Calculated properties

At the scalar-relativistic ωB97M-V level, an isolated pair of neutral Ca and Mo atoms (lowest electronic state found, classical scattering by the repulsive part of the potential, by centre-of-mass energy) (remark: not checked against measurements) shows a momentum-transfer cross section at 100 eV of 3.97 Å², a momentum-transfer cross section at 300 eV of 2.44 Å², a momentum-transfer cross section at 1000 eV of 1.30 Å² and a momentum-transfer cross section at 3000 eV of 0.637 Å². At the PBEsol level, nonpolar layered hexagonal AlN in which the layers are held flat and scandium substitutes for 41.7% of all cations while occupying only alternate basal layers (unstrained Al28Sc20N48 supercell) shows a unit-cell parameter a of 3.480 Å and a lattice parameter c of 4.298 Å. At the RPBE//r2SCAN+rVV10 level, (cyclopentadienyl)trimethoxohafnium adsorbed on TiN(111) surface with a full O monolayer at bulk-continuation N sites, one in three O present as O-H (slab cell with a surface area of 0.93 nm²) (remark: not checked against measurements; crowded by its periodic images) shows a molecular adsorption energy (negative if bound) of 0.63 eV. According to r2SCAN on HSE06 geometries, substitutional B on the Si site complexed with substitutional P on the Si site (BSi–PSi) in α-quartz silicon dioxide (P3221) (charge +1, spin 1/2, about C1 symmetry, nucleus: O with 1 B at 1.46 Å and 1 Si at 1.67 Å, 2.17 Å from the atom with the most spin) has a quadrupolar coupling constant χ of oxygen-17 of 7.06 MHz and a spin density integrated over the atom's Voronoi cell of 0.400 electrons. According to r2SCAN, zinc blende Al0.67Sc0.33N with P on 8.33% of the anion sites (stress-free, one quasi-random Al32Sc16P4N44 cell) (remark: not checked against measurements) has a unit-cell parameter a of 4.619 Å. According to r2SCAN + a wind-force scattering model, the jump of one solute Zr atom into a neighboring Ag vacancy in Ag (Fm-3m) (2.9 Å jump with fractional vector 0, 0.5, 0.5) (remark: this method missed its lab check; may depend on the cell's size) has an electron-wind coefficient K = Z*_wind ρ for current along the jump (negative for a push along the electron flow) of -617 micro-ohm cm. At the LAK on r2SCAN geometries level, a Ga atom (bonded to 4 O; 3.51 Å from the defect) at an O vacancy (charge 0; the missing O was bonded to 1 In, 1 Ga and 2 Zn; nearest metals Ga at 1.5 Å, Zn at 1.7 Å, In at 2.3 Å, Zn at 2.6 Å and Zn at 3.3 Å) in amorphous-phase InGaZnO4 (remark: such values missed their lab check; a learned potential made the glass) shows a ⁷¹Ga C_Q of -12.3 MHz. According to r2SCAN+rVV10, the reaction In(C2H5)3* → In vacancy + In(C2H5)3(g) at a top In atom (originally bonded to 3 O and 3 F) on fluorinated bixbyite In2O3(111), with 3.4 F per nm² (1.78 nm² cell) (remark: not checked against measurements; a state may be metastable) has an E_des(etch product) of 1.57 eV. According to r2SCAN, wurtzite GaN co-doped with Zn (8.33% of cation sites) and Zr (8.33% of cation sites) ((0001) film, ε_xx = ε_yy = 0%, single SQS cell (Ga40Zn4Zr4N48)) (remark: not checked against measurements) has a unit-cell parameter a of 3.231 Å and a lattice parameter c of 5.205 Å. At the r2SCAN ΔSCF on r2SCAN+rVV10 geometries level, an O atom (bonded to C, and to Hf of the surface; O-C 1.18 Å, O-surface Hf 2.43 Å) of intact adsorbed CoCp(CO)2 on hydroxylated monoclinic HfO2(-111) surface (2.3 terminal OH/nm², 2.3 bridging OH/nm²) (at a coverage of 0.76/nm²) (remark: its lab check passed, but had no case like this; a bond of the surface opens; less sure, as electrons probably drifted into a level that the hole pulls down) shows an E_B(O 1s) (adsorbate-free surface E_vac = 0, calibrated to one experimental line) of 538.11 eV, an O 1s relative binding energy (substrate line set to zero) of 2.90 eV and an O 1s core-level shift from the substrate line (final-state part only) of 0.56 eV. According to ωB97M-V//ωB97X-D3(BJ), gaseous RuH2Cl (name: chlorodihydridoruthenium) (remark: not checked against measurements; a species has a lower, rearranged form; a ground state's spin is unsure) has an ionization energy (adiabatic, cation rearranged) of 8.24 eV. At the RPBE//rev-vdW-DF2 level, the reaction W((CH3)3CN)2(N(CH3)2)* → W((CH3)3CN)2* + N(CH3)2* on Si-terminated tetragonal WSi2(112) (remark: this method puts whole depositions too far uphill) shows a surface reaction energy ΔE, each adsorbate in its own cell of -1.02 eV. According to LAK on r2SCAN geometries, an H atom (neighbours In at 1.78 Å (which has 5 O), In at 1.94 Å (5 O); nearest O at 2.41 and 2.43 Å) at interstitial H (charge -1; as H on metal; nearest metals In at 1.8 Å, In at 2.0 Å, In at 2.9 Å, Zn at 3.0 Å and Zn at 3.0 Å) in amorphous InGaZnO_x (In/Ga/Zn molar ratio 1/1/2) (remark: such values missed their lab check, which had only other elements; a learned potential made the glass; usually not the lowest form at this charge; includes a lasting rearrangement of the glass) has a ²H quadrupole coupling constant C_Q of 0.085 MHz and a quadrupolar asymmetry parameter η_Q of 0.01. At the rev-vdW-DF2 level, Ru(acac)2(CO)2 adsorbed on Ru(0001) precovered with 1.9 acac per nm² (1.59 nm² cell, acac: acetylacetonate) shows a Bader charge on the adsorbate (net) of -1.33 e, an adsorption-induced work function change of -0.75 eV and a maximum harmonic vibrational wavenumber of the adsorbate of 3108 1/cm. According to rev-vdW-DF2, S in place of one Ni atom in the top plane of the ferromagnetic Ni(100) surface (S displaced from the lattice site after relaxation) (remark: this method missed its lab check on pure metals) has an E_f(S_Ni) referenced to H2S(g) − H2(g) and to FM bulk Ni of -1.85 eV and an E_seg (vs. equivalent site 5.2 Å deep, negative when this site is preferred) of -2.10 eV. At the transition-state theory on optB88-vdW//r2SCAN+rVV10 level, the reaction HfCl4 → HfCl3* + Cl* at a full inhibitor layer of ethanol (bound by EtOH → C2H5O* + ½ H2; 5.4 per nm²) on bare cobalt(0001) (surface cell area 1.47 nm², p = 10 Pa) (remark: not checked against measurements; from a constrained structure, not a true saddle; the inhibitors move aside, over an unknown barrier; the product can fall back, so it assumes a further step that takes 1 s; the top may be a constrained point on the way into the layer; with estimated vibrations) shows a common logarithm of the net per-site reaction rate in s⁻¹ at 150 °C, competition from other reactions ignored of -6.4, a common logarithm of the net per-site reaction rate in s⁻¹ at 250 °C, competition from other reactions ignored of -7.6 and a common logarithm of the net per-site reaction rate in s⁻¹ at 350 °C, competition from other reactions ignored of -8.3. At the HISS level, N_O in amorphous In-Ga-Zn-O (In:Ga:Zn = 2:2:1) (O site with Ga–O = 1.89 Å and In–O = 2.08, 2.09 Å before defect formation, E_F = E_CBM, chemical potentials from ½N2 and ½O2) (remark: a learned potential made the glass; not checked against measurements, and a related check on crystals missed; a single hole may be bound too weakly; one site in one model) shows a formation energy in charge state 0 of 4.58 eV. According to scalar-relativistic ωB97M-V, the Na + Rb system (two neutral atoms in free space) (lowest-lying state found, unrestricted orbitals) (remark: unlike r2SCAN's) has a 2M_S at R = 0.8 Å of 0.00. At the r2SCAN with HSE06 band edges level, substitutional Al on the W site (AlW) in tungstic oxide (WO3) (P21/c) (remark: a charge may not be stable; the host's gap is unsure; the carriers probably lie mostly on the host's atoms) shows a (2+/+) level relative to the valence band maximum of 1.22 eV, a (2+/+) level's depth below the conduction band minimum of 1.88 eV, a (+/0) level relative to the valence band maximum of 1.26 eV and a (+/0) level's depth below the conduction band minimum of 1.84 eV. At the r2SCAN level, an O atom (bonded to 3 In and 1 Zn; 2.73 Å from the defect) at an O vacancy (charge 0; the missing O was bonded to 3 In and 2 Zn; nearest metals In at 1.5 Å, Zn at 2.2 Å, Zn at 2.3 Å, In at 2.6 Å and In at 2.6 Å) in a-InZnO (In:Zn = 1:5) (remark: such values missed their lab check; a learned potential made the glass) shows a C_Q (e²qQ/h) of ¹⁷O of 3.84 MHz and a quadrupolar asymmetry parameter η_Q of 0.46. According to PBEsol, vacancy-mediated Cu diffusion on the Rh sublattice in metallic rhodium (Rh) (path: the lowest for long-range travel) (remark: a rival form or path lies close; this method missed its lab check) has a migration volume (positive if pressure raises the barrier) of 1.9 Å^3, a strain derivative of the migration barrier for biaxial strain in the (111) plane (tensile positive), minimum over orientations of -66 meV/%, a dE_m/dε for in-plane biaxial strain, (111) plane (ε > 0 in tension, max. over orientations) of -48 meV/%, a minimum strain derivative of the migration barrier over orientations, uniaxial stress along [100] (tensile strain positive) of -113 meV/% and an upper limit over orientations of the slope of hopping barrier versus tensile strain, uniaxial loading along [100] of 36 meV/%. According to B2GP-PLYP-D3(BJ)//ωB97X-D3(BJ), the loss of CO from Fe(CO)4(OH2) to give Fe(CO)3(OH2) in the gas phase (remark: not checked against measurements; the double hybrid and the other functionals disagree; spin-contaminated) has a D_0 of 2.88 eV. According to ωB97M-V/SMD//B3LYP-D4 with no outer waters, [RuO4] dissolved in water (tetrahedral configuration, multiplicity 1) has a HOMO energy of -12.193 eV, a lowest virtual orbital energy ε_L (possibly a diffuse state) of -2.684 eV, a solvation energy from a continuum solvent model of -30.2 kJ/mol and a molecular dipole moment of 0.00 D. According to r2SCAN, substitutional Fe (FeIr) in iridium (Ir) (Fm-3m) has a relaxation volume V_rel calculated with a supercell of 216 lattice sites of -1.6 Å^3, a distance from the point-defect atom to the closest iridium atom of 2.70 Å, a Bader net charge of the iron atom forming the defect of 0.89 e and a local magnetic moment of the Fe defect atom, positive when parallel to the cell's total moment of 3.17 μ_B. According to LAK on r2SCAN geometries, an H atom (neighbours In at 1.98 Å (which has 4 O), In at 2.01 Å (5 O), In at 2.34 Å (5 O); nearest O at 2.52 and 2.62 Å; H at 2.29 Å) at an O vacancy holding two H (charge 0; as two H on metals; the missing O was bonded to 3 In; nearest metals In at 2.0 Å, In at 2.1 Å, In at 2.3 Å, In at 2.8 Å and In at 3.3 Å) in amorphous In-Zn oxide (In:Zn = 5:1) (remark: such values missed their lab check, which had only other elements; a learned potential made the glass; the sign means little, as η is near 1) has a ²H quadrupole coupling constant C_Q of -0.027 MHz and a quadrupolar asymmetry parameter η_Q of 0.93. According to r2SCAN+rVV10//rev-vdW-DF2, the elementary step MoO(C2H5)F3* + * → MoO(C2H4)F3* + H* on Mo(110) (remark: this method puts whole depositions too far uphill) has a surface reaction energy ΔE, each adsorbate in its own cell of -0.79 eV. According to ωB97M-V/SMD//B3LYP-D4, the first transition state in the aqueous oxidation of the Ga-As bond of Ga(OH)2(H2O)-AsH2 (a cluster model of GaAs) by H2O2 (3 further explicit waters, etchant at 1 mol/L, multistep oxidation; at this point: As-O forms, O-O breaks and 2 H transfers) (remark: probably too high, as this functional overestimates saddles with a long O-O bond) has a Wiberg bond index of the Ga–As bond to the leaving group of 0.87, an IAO charge on the central Ga atom of 1.12 e and an IAO charge q(As) of the leaving atom of 0.05 e. According to ωB97M-V//ωB97X-D3(BJ), gaseous CFI (name: fluoroiodomethylene) has a ground-state spin multiplicity (2S + 1) of 1. At the r2SCAN+rVV10 level, polar orthorhombic (Pca21) Hf0.5Zr0.5O2 with Be on 3.12% of the cation sites and compensating vacancies on 1.56% of the O sites ((001) film at +2% biaxial strain, one quasi-random Zr16Hf15BeO63 cell) shows a density of 7.747 g/cm³ and an effective polar optical phonon frequency of 287 1/cm. According to HSE06, substitutional Ge on the Si site complexed with a N monovacancy (GeSi–VN) in beta-trisilicon tetranitride (charge -2, spin 1/2, on the N site with 3 Si at a mean 1.74 Å, about Cs symmetry, nucleus: N with 2 Si at 1.66 to 1.67 Å and 1 Ge at 2.15 Å, 2.15 Å from the atom with the most spin, mean of 2 alike) has an a_iso(¹⁴N) of 38.4 MHz, a dipolar hyperfine coupling T of ¹⁴N (A∥ = A_iso + 2T) of 3.95 MHz, a ¹⁴N nuclear quadrupole coupling constant of -1.70 MHz, an electric field gradient asymmetry parameter of 0.10, a spin density integrated over the atom's Voronoi cell of 0.092 electrons and a N_s↑ − N_s↓ in the atom's PAW sphere of 0.013 electrons. According to r2SCAN ΔSCF on r2SCAN+rVV10 geometries, a surface Si atom (bonded to 3 Si, and to Co of the adsorbate; 0.3 Å below the adsorbate-free surface's top heavy atom) beside intact adsorbed Co(CO)3(NO) on bare Si(100), with buckled dimers (p(2×2)) (coverage 0.85 per nm²) (remark: its lab check passed, but had no case like this) has an E_B(Si 2p3/2) (adsorbate-free surface E_vac = 0, calibrated to one experimental line) of 104.03 eV, a Si 2p3/2 relative binding energy (substrate line set to zero) of -0.22 eV, a Si 2p3/2 CLS in the initial-state approximation, relative to the substrate peak of -0.11 eV and a Si 2p3/2 core-level shift from the substrate line (final-state part only) of -0.11 eV. At the ωB97X-D3(BJ) level, the RuO4 + H2 → RuH(O)3(OH) addition transition state in the gas phase (singlet-state reaction) shows a H–H distance of the bond being broken of 1.00 Å, a breaking H···H Mayer bond order of 0.41, a r(Ru–H) for the bond being formed of 1.94 Å, a Mayer bond order of the forming Ru-H bond of 0.45, a r(H–O) for the bond being formed of 1.27 Å and a Mayer bond order of the forming H-O bond of 0.33.